First-principles data

At the dielectric-dependent PBE0 level, the Ta<sub>2</sub>Ti<sub>2</sub>O<sub>9</sub>/GaN heterojunction (remark: a learned potential made the glass) shows a theoretical insulator gap of 5.152 eV.
At the dielectric-dependent PBE0 level, amorphous BeO on monolayer MoTe2 (remark: a learned potential made the glass; this method failed its lab check) shows a theoretical insulator gap of 8.335 eV.
According to dielectric-dependent PBE0, the Si<sub>0.9</sub>Ba<sub>0.1</sub>O<sub>1.9</sub>/GaN heterojunction (remark: a learned potential made the glass) has a theoretical insulator gap of 8.278 eV.
At the dielectric-dependent PBE0 level, amorphous B0.9Hf0.1O1.55 on GaN (remark: a learned potential made the glass) shows a theoretical insulator gap of 9.469 eV.
At the dielectric-dependent PBE0 level, amorphous Al1O1.29N0.14 on GaN (remark: a learned potential made the glass) shows a theoretical insulator gap of 6.481 eV.
According to dielectric-dependent PBE0, amorphous Y0.6Ge0.4O1.7 on GaN (remark: a learned potential made the glass) has a theoretical insulator gap of 5.760 eV.
According to dielectric-dependent PBE0, the Al<sub>0.5</sub>Ti<sub>0.5</sub>O<sub>1.27</sub>N<sub>0.32</sub>/GaN heterojunction (remark: a learned potential made the glass) has a theoretical insulator gap of 4.297 eV.
At the dielectric-dependent PBE0 level, amorphous Al1O0.33N0.78 on 4H-SiC (remark: a learned potential made the glass) shows a theoretical insulator gap of 4.364 eV.
According to dielectric-dependent PBE0, the Hf<sub>0.8</sub>Ti<sub>0.2</sub>O<sub>1.71</sub>N<sub>0.19</sub>/GaN heterojunction (remark: a learned potential made the glass) has a theoretical insulator gap of 4.704 eV.
At the dielectric-dependent PBE0 level, amorphous Al0.8Si0.2O1.6 on Si (remark: a learned potential made the glass; this method failed its lab check) shows a theoretical insulator gap of 7.534 eV.
At the dielectric-dependent PBE0 level, the Sr<sub>0.9</sub>Si<sub>0.1</sub>O<sub>1.1</sub>/4H-SiC heterojunction (remark: a learned potential made the glass) shows a theoretical insulator gap of 4.718 eV.
According to dielectric-dependent PBE0, amorphous AlLuO3 on 4H-SiC (remark: a learned potential made the glass) has a theoretical insulator gap of 6.397 eV.
According to dielectric-dependent PBE0, amorphous Al0.6Si0.4O1.7 on SiGe (remark: a learned potential made the glass; this method failed its lab check) has a theoretical insulator gap of 8.140 eV.
According to dielectric-dependent PBE0, the Al<sub>0.7</sub>Ti<sub>0.3</sub>O<sub>1.65</sub>/4H-SiC heterojunction (remark: a learned potential made the glass) has a theoretical insulator gap of 6.059 eV.
According to dielectric-dependent PBE0, amorphous Hf0.9Ti0.1O2 on 4H-SiC (remark: a learned potential made the glass) has a theoretical insulator gap of 5.823 eV.
At the dielectric-dependent PBE0 level, amorphous Y0.7Hf0.3O1.65 on InGaAs2 (remark: a learned potential made the glass; this method failed its lab check) shows a theoretical insulator gap of 5.892 eV.
According to dielectric-dependent PBE0, the Dy<sub>0.9</sub>Al<sub>0.1</sub>O<sub>0.91</sub>N<sub>0.39</sub>/GaN heterojunction (remark: a learned potential made the glass; 4f levels left out) has a theoretical insulator gap of 3.494 eV.
According to dielectric-dependent PBE0, the Al<sub>2</sub>Hf<sub>2</sub>O<sub>7</sub>/InAs heterojunction (remark: a learned potential made the glass; this method failed its lab check) has a theoretical insulator gap of 6.642 eV.
According to dielectric-dependent PBE0, the Al<sub>0.5</sub>Mg<sub>0.5</sub>O<sub>0.91</sub>N<sub>0.23</sub>/single-layer WS<sub>2</sub> heterojunction (remark: a learned potential made the glass; this method failed its lab check) has a theoretical insulator gap of 5.023 eV.
At the dielectric-dependent PBE0 level, the B<sub>0.9</sub>P<sub>0.1</sub>O<sub>1.6</sub>/Si heterojunction (remark: a learned potential made the glass; this method failed its lab check) shows a theoretical insulator gap of 10.512 eV.
At the dielectric-dependent PBE0 level, the Lu<sub>0.8</sub>Ti<sub>0.2</sub>O<sub>1.6</sub>/Si heterojunction (remark: a learned potential made the glass; this method failed its lab check) shows a theoretical insulator gap of 5.571 eV.
At the dielectric-dependent PBE0 level, the Si<sub>0.8</sub>La<sub>0.2</sub>O<sub>1.38</sub>N<sub>0.35</sub>/GaN heterojunction (remark: a learned potential made the glass) shows a theoretical insulator gap of 6.542 eV.
At the dielectric-dependent PBE0 level, the P<sub>0.6</sub>Ta<sub>0.4</sub>O<sub>2.5</sub>/GaN heterojunction (remark: a learned potential made the glass) shows a theoretical insulator gap of 6.663 eV.
According to dielectric-dependent PBE0, amorphous Ti0.9Hf0.1O2 on monolayer MoS2 (remark: a learned potential made the glass; this method failed its lab check) has a theoretical insulator gap of 4.671 eV.